DFT results

When Ga impurity in trigonal Nb2N (P-31m, No. 162) (chemical-potential range limited by precipitation of the pure elements or by vacancies forming spontaneously, without other compounds as competing phases) is calculated with RPBE on r²SCAN geometries (remark: the same calculation in r2SCAN missed its lab check), the Nb-rich equilibrium activation enthalpy of diffusion via V_Nb, with its most stable site as the zero of energy is 5.27 eV and the equilibrium activation energy for diffusion by the Nb vacancy mechanism, relative to its most stable site (N-rich limit) is 4.05 eV.